[r2SCAN] AsBBa3O3 (P6_3/mmc), F_O, doped with 16.7% fluorine (remark: doubtful: the moment doesn't fit the electron count, so bands are partly filled on this k-mesh): M_tot per cell = 0.761 μB, highest spin moment of any atom = 0.035 μB